* H-covered Ge(001)-2×1, neutral Te atom on Ge's site, 1.28 nm² cell: r2SCAN+rVV10 (remark: this method missed its lab check; includes a rearrangement of the surface) segregation energy to the 3rd atomic layer from the 9th, under a dimer row (negative = energetically favored) -0.88 eV